{"compound": "AlO6Si2", "space_group": "C222", "system": "-3% biaxial strain parallel to (001)", "method": "DFT-PBE", "density of states within about 0.2 eV of the Fermi level [states/eV per atom]": 0.670}
{"compound": "VNbO4", "space_group": "Cmmm", "method": "DFT-PBEsol", "density of states within about 0.2 eV of the Fermi level [states/eV per atom]": 0.564, "spin polarisation near the Fermi level [%]": 82.67, "largest spin moment on one atom [μB]": 1.486}
{"compound": "AuCuIn", "space_group": "F-43m", "method": "DFT-r2SCAN", "density of states within about 0.2 eV of the Fermi level [states/eV per atom]": 0.378}
{"compound": "Au3Pd", "space_group": "Pm-3m", "system": "fixed Au3Cu cell", "method": "DFT-r2SCAN", "remark": "doubtful", "density of states within about 0.2 eV of the Fermi level [states/eV per atom]": 0.273, "mean Fermi velocity [10⁵ m/s]": 9.390}